First-principles data

With SevenNet-0+D3(BJ) (machine-learned potential), we obtain for monoclinic BiSbTe3 in No. 12 a volume of 32.5 Å³ per atom.
Calculations on a (0001) film of Si3N4 (about 7 Å thick, with P for the outermost N) with DFT (LDA) yield a mean distance to the closest neighbouring atom of 1.705 angstrom, a thickness excluding van der Waals radii of 8.073 angstrom and a separation between a replacement atom and the closest atom in the rest of the thin film of 2.249 angstrom.
With DFT (PBE), we obtain for a (110)-oriented zinc-blende InBi surface (7.1 Å film) a vacuum work function of 4.18 eV.
With SevenNet-0 (machine-learned potential), we obtain for a neutral Ba vacancy in BaAgAs in P63/mmc (24-atom cell, from the pure elements) a formation energy of 3.13 eV.
Calculations on tetragonal Ti3WCu4 in No. 107 with DFT (PBE) yield a computed electronic band gap of 0.00 eV.
Calculations on the (110) surface of BeOs2Si in Fm-3m (4.1 Å film) with MACE-MPA-0 (machine-learned potential) yield a surface energy of 2.35 J/m².
With DFT (PBEsol), we obtain for Li(Zn) (next to 3 S and 1 Se) in trigonal ordered ZnS0.5Se0.5 in No. 156 (1 in 18) a lattice parameter along the a axis of 3.865 angstrom, a lattice parameter c of 6.408 angstrom, an avg. dopant–NN distance (4 neighbors) of 2.410 angstrom and a volumetric strain based on volume per atom of -0.180 %.
Calculations on a 2D slab of rhombohedral ZnSiCS in No. 160 (3 layers) with PBE+D4 (remark: doubtful) yield a vacuum work function of 3.76 eV.
With DFT (PBE), we obtain for a (11-20)-oriented rhombohedral Al2CS surface in No. 160 (5.1 Å film) (remark: doubtful: it includes the strain energy of another functional's geometry) a surface energy of 0.89 J/m².
With DFT (PBE), we obtain for neutral F(i) in hexagonal InAlO3 in No. 194 (30-atom cell) a total spin moment per cell of 1 Bohr magnetons and a largest local spin magnetic moment μ_spin of 0.175 Bohr magnetons.
With DFT (PBEsol), we obtain for neutral N(C) (next to 2 Nb and 4 Ti) in orthorhombic Ti2NbCN2 in No. 38 (24-atom cell, from the pure elements) (remark: doubtful: it relaxed to a cell whose proportions differ from the given one's by over 8%) a formation energy of -1.60 eV.
With DFT (PBEsol), we obtain for Ga(Ti) (site 1 of 3) in monoclinic ordered Zr0.25Ti0.75O2 in No. 6 (1 in 6) a total spin moment per cell of 0.999 Bohr magnetons and a largest local spin magnetic moment μ_spin of 0.154 Bohr magnetons.
With r²SCAN+rVV10, we obtain for orthorhombic ordered InTe0.5Se0.5 in No. 31 a computed largest gap near EF of 0.697 eV and a computed E_LUMO − E_HOMO of 0.697 eV.
Calculations on a (100) thin film of WGeSi (about 8 Å thick, with C for the outermost Ge) with DFT (PBEsol) yield an electronic density of states near the Fermi level (within about 0.2 eV) of 0.488 states/eV per atom.
With DFT (PBEsol), we obtain for a (100)-oriented monoclinic TiZnTe4 surface in No. 10 (5.9 Å film) a vacuum work function of 5.18 eV.
With DFT (PBEsol), we obtain for a (100)-oriented monoclinic ordered Pt2Ge0.5Si0.5 surface in No. 12 (10.0 Å film) an electronic density of states near the Fermi level (within about 0.2 eV) of 0.285 states/eV per atom.